Task: estimate the DFT (r2SCAN) result for TaAl intermetallic in No. 65 (on the lattice of WAl).
Answer: average distance from each atom to its closest neighbor 2.687 angstrom and ⟨d_NN⟩ (Ta site, 14-fold coordination) 2.884 angstrom

Task: estimate the PET-OMat-S (machine-learned potential) result for Pt3NiAl4 intermetallic in No. 146 (+3% uniaxial strain along [11-20]).
Answer: V/N 14.4 Å³ per atom